Computed values

| Crystal | Space group | Theory | ΔH_f [eV atom⁻¹] |
|---|---|---|---|
| Y2RuZn16 | R3m, rhombohedral | r2SCAN | -0.27 |
| Hf2FePt9 | P4/mmm | r2SCAN | -0.87 |
| KLaFe(CN)6 | P-31c, trigonal | r2SCAN | -0.33 |
| AgAuCl2 | C2/m, monoclinic | r2SCAN+rVV10 | -0.45 |